Task: estimate the r²SCAN+rVV10 result for the ligand transfer F* + Zn(C2H5)2 → C2H5* + ZnF(C2H5), which hands C2H5 to a top Al atom (originally bonded to 4 F and 2 O) on amorphous AlOF model (cell area 1.39 nm²) (remark: this method missed its lab check on barriers; one site of one small amorphous model; the starting site has a lower form).
Answer: activation barrier (from the adsorbed state) 0.88 eV, transition-state energy (relative to the separated reactants) 0.09 eV and reverse barrier (from the adsorbed products) 0.22 eV

Task: estimate the PBEsol on r²SCAN+rVV10 geometries result for an MFM capacitor at V = 0 (film: Pca21 ZrO<sub>2</sub> (111), both electrodes: Ru (0001)) (6 cation planes thick, hcp Ru strained to fit the film, abrupt single-domain model, polarization counted from cubic fluorite, with 1/2 O removed for each outermost cation at its top interface, at the top electrode) (remark: the same calculation in r2SCAN+rVV10 missed its lab check; includes any change in the interface's bonding).
Answer: change in the electron barrier on polarization switching (pointing away from the electrode minus toward it) 0.00 eV

Task: estimate the r2SCAN result for the recoil ejection of F from the surface of originally bare monoclinic HfO<sub>2</sub>(-111) to which HF has been added at 0.8 per nm² (outward normal impulse on the fluorine atom, bound to the surface via 2 hafnium neighbors and recessed 0.81 Å from the highest atom, 1.31 nm² simulation cell at 0 K).
Answer: mean length of its F-Hf bonds to the surface (before the kick) 2.15 Å, Bader charge of the kicked F (before the kick) -0.76 e and mean Bader charge of the Hf bonded to it (before the kick) 2.67 e

Task: estimate the PBEsol ΔSCF on r²SCAN+rVV10 geometries result for a surface O atom (bonded to H and 2 Zr; donating an H bond to O; 0.1 Å above the adsorbate-free surface's top heavy atom) beside reacted EtOH (split into C2H5O (on Zr) and H (on O)) on clean monoclinic ZrO<sub>2</sub>(001) slab (surface coverage 0.93 nm⁻²) (remark: its lab check passed, but had no case like this; the surface is metastable, as it has a lower form; other products may be lower).
Answer: core-level O 1s binding energy (from the vacuum level of the adsorbate-free surface, calibrated to one measured line) 537.09 eV and core-level O 1s binding-energy shift (relative to the substrate's own line) 1.27 eV

Q: What does HSE06 give for N3≡Ga• + OH near the polar-face SiO<sub>2</sub>/Al<sub>0.25</sub>Ga<sub>0.75</sub>N interface (0.6 Å deep in Al<sub>0.25</sub>Ga<sub>0.75</sub>N, measured from interface 1, its cation face (0001) adjoining SiO<sub>2</sub>) (remark: one site in one model; the passivant also bonds to other atoms)?
A: The net spin moment (charge state 0) is 0.00 μB.

Q: What does r²SCAN+rVV10 give for the reaction Ta-O-H* + SiH(NMe2)3 → Ta-O-SiH(NMe2)2* + HNMe2 (next cycle's ligand exchange; following O-H* + TaCl5 → O-TaCl4* + HCl and then O-TaCl4* + H2O → O-TaCl3(OH)* + HCl and then O-TaCl3(OH)* + H2O → O-TaCl2(OH)2* + HCl and then O-TaCl2(OH)2* + H2O → O-TaCl(OH)3* + HCl and then O-TaCl(OH)3* + H2O → O-Ta(OH)4* + HCl; the grafted Ta is bonded to one O and one OH of the surface) on α-cristobalite SiO<sub>2</sub>(101) surface with 4.9 single silanol groups/nm² (simulation cell of area 1.63 nm²) (remark: the saddle covers only a later part of the step)?
A: The zero-point correction to the activation barrier (from the adsorbed state) is 0.09 eV and the zero-point correction to the transition-state energy (relative to the separated reactants) is 0.11 eV.

Q: What does ωB97X-D3(BJ) give for the transition state of the gas-phase protolysis TaBr5 + (CH3)2NNH2 → Ta(CH3N(CH3)NH)Br4 + HBr (singlet path)?
A: The magnitude of the imaginary frequency is 750 cm-1 and the total Hirshfeld charge on the first reactant's atoms is -0.25 e.

Q: What does harmonic transition-state theory on RPBE//rev-vdW-DF2 give for CH<sub>3</sub>CH(CH<sub>3</sub>)OH* dissociation to CH<sub>3</sub>CH(CH<sub>3</sub>)O* + H* on PF<sub>3</sub>/Ir(111) with 2.9 PF<sub>3</sub> species/nm² (A = 1.03 nm²) (remark: may be too fast, as any rise to the separated fragments isn't counted)?
A: The log10 of the forward rate constant in s⁻¹ (200 °C) is 4.3, the log10 of the forward rate constant in s⁻¹ (300 °C) is 5.7 and the log10 of the forward rate constant in s⁻¹ (400 °C) is 6.7.

Q: What does r²SCAN+rVV10 give for the reaction N-H* + B(OEt)3 → N-B(OEt)2* + EtOH (first ligand exchange) on β-Si3N4(0001) with 6.0 NH2 and 6.0 NH per nm² (1.50 nm² cell) (remark: this method missed its lab check on barriers)?
A: The activation barrier (from the adsorbed state) is 1.29 eV, the transition-state energy (relative to the separated reactants) is 0.51 eV, the reverse barrier (from the adsorbed products) is 0.95 eV and the overall barrier (largest rise from any state to a later one, desorption included) is 1.29 eV.

Task: estimate the DD-PBE0 on HSE06 geometries result for the (N<sub>O</sub>–Mg<sub>Hf</sub>) defect complex in ZrHfO<sub>4</sub> [Pc] (polar orthorhombic phase, Hf and Zr in alternate (001) planes, charge +2, spin 1/2, on the O site with 2 Hf and 1 Zr at a mean 2.11 Å, about C1 symmetry, nucleus: Mg with 6 O at 1.93 to 2.33 Å and 1 N at 2.30 Å, part of the defect, 2.3 Å from the atom with the most spin) (remark: the isotropic part lacks core polarization).
Answer: isotropic ²⁵Mg hyperfine coupling a 1.49 MHz and axial ²⁵Mg hyperfine coupling b (A∥ = a + 2b) 0.18 MHz

Task: estimate the HSE06 on r²SCAN geometries result for an O atom (bonded to 2 In and 2 Zn; 3.64 Å from the defect) at interstitial H (charge -1; as H on metal; nearest metals Zn at 1.6 Å, Zn at 1.7 Å, In at 2.8 Å, Zn at 2.8 Å and Zn at 3.3 Å) in amorphous In-Zn oxide (In:Zn = 1:2) (remark: such values missed their lab check; a learned potential made the glass; usually not the lowest form at this charge).
Answer: quadrupole coupling C_Q of ¹⁷O -1.79 MHz

Task: estimate the HSE06 result for the (Sc<sub>Si</sub>–P<sub>Si</sub>) defect complex in 4H-SiC [P6<sub>3</sub>mc] (4H polytype, charge +1, spin 1/2, on the quasi-cubic site of Si and the quasi-cubic site of Si, about C1 symmetry, nucleus: P with 4 C at 1.75 to 1.83 Å, part of the defect, 5.14 Å from the atom with the most spin) (remark: the isotropic part lacks core polarization).
Answer: principal ³¹P hyperfine value (smallest in size) 1.03 MHz, principal ³¹P hyperfine value (middle in size) 1.09 MHz and principal ³¹P hyperfine value (largest in size) 1.99 MHz